Formula, Symmetry, Functional, Vibrational free energy (50 K) [meV/atom], Vibrational free energy (100 K) [meV/atom], Vibrational free energy (200 K) [meV/atom], Vibrational free energy (298 K) [meV/atom], Vibrational free energy (600 K) [meV/atom], Vibrational free energy (1000 K) [meV/atom]
RbSb2, C2/m, r2SCAN+rVV10, 14, 4, -32, -79, -268, -580
Zr2S, Pnnm, r2SCAN meta-GGA, 37, 35, 21, -4, -122, -337
PdPtF6, P2_1/c, r2SCAN meta-GGA, 54, 51, 38, 17, -87, -282
NiV2Te2O10, P-1, r2SCAN+U, 71, 70, 61, 45, -38, -203
Ca5GeSe6, C2/m, r2SCAN+rVV10, 26, 22, 0.0, -32, -176, -426
Sr2CrOsO6, R-3, r2SCAN+U, 61, 60, 49, 31, -62, -241
BaY2F8, P4/mmm, r2SCAN meta-GGA, 45, 43, 30, 8, -100, -301
NiAs-type CrSb, -, r2SCAN meta-GGA, 30, 26, 7, -23, -159, -398
YWB4, Pbam, r2SCAN meta-GGA, 88, 87, 81, 70, 3, -137
4H-BaMnO3, P63/mmc, r2SCAN+U, 62, 61, 51, 34, -56, -231
ordered Ba0.75Ca0.25F2, I4/mmm, r2SCAN meta-GGA, 36, 33, 17, -10, -133, -355
ordered Ba0.8Ca0.2Se, R-3m, r2SCAN+rVV10, 19, 12, -15, -54, -219, -498
KNb3O8, Cmcm, r2SCAN meta-GGA, 67, 65, 55, 37, -55, -230
VS, P6_3/mmc, r2SCAN meta-GGA, 45, 44, 32, 12, -92, -288
ordered Zr0.75Ti0.25S2, R-3m, r2SCAN+rVV10, 40, 37, 22, -2, -119, -333
Ca2ZrSnO6, R3, r2SCAN meta-GGA, 62, 61, 52, 35, -52, -225